* thermal ABC-type ALD of MoSi2 (A = MoOCl4, B = SiHCl3, C = H2) on Si-terminated tetragonal MoSi2(112), doses: 10 Pa for 2 s then 100 Pa for 10 s then 100 Pa for 10 s, with 5 s purges: a mean-field microkinetic model on RPBE//rev-vdW-DF2 (worse than guessing on published processes) (remark: this model missed its lab check; some by-products' volatility is assumed; saturation is unsure, as dense layers rebuild the surface; etching; that may be false, as this functional puts deposition too far uphill; the amount may depend on the film's assumed reach; etching may be this functional's error) net Mo loading per cycle at T = 300 °C -5.0 atoms/nm², net Si loading per cycle at T = 300 °C -10 atoms/nm², net Mo loading per cycle at T = 400 °C -5.0 atoms/nm², net Si loading per cycle at T = 400 °C -10 atoms/nm²
* thermal ALD of Mo on Mo(110) using Mo(CO)6 and O2, doses: 10 Pa for 2 s then 100 Pa for 10 s, with 5 s purges: a mean-field microkinetic model on rev-vdW-DF2 (worse than guessing on published processes) (remark: this model missed its lab check; the model has no sink for the precursor's carbon, so any that stays limits growth; saturation is unsure, as dense layers rebuild the surface; unlimited, CVD-like growth from an endless supply of gas, with solid MoO2 favoured) net Mo loading per cycle at T = 200 °C 130 atoms/nm²
* thermal ALD of Mo3Si on Si-terminated Mo3Si(110) from Mo(PF3)6, then SiH2Cl2, doses: 10 Pa for 2 s then 100 Pa for 10 s, with 5 s purges: a mean-field microkinetic model on rev-vdW-DF2 (worse than guessing on published processes) (remark: this model missed its lab check; no growth of Mo3Si; that may be false, as this functional puts deposition too far uphill) net Mo loading per cycle at T = 100 °C 0.00 atoms/nm², net Si loading per cycle at T = 100 °C 0.00 atoms/nm², net Mo loading per cycle at T = 200 °C 0.00 atoms/nm², net Si loading per cycle at T = 200 °C 0.00 atoms/nm², net Mo loading per cycle at T = 300 °C 0.00 atoms/nm², net Si loading per cycle at T = 300 °C 0.00 atoms/nm²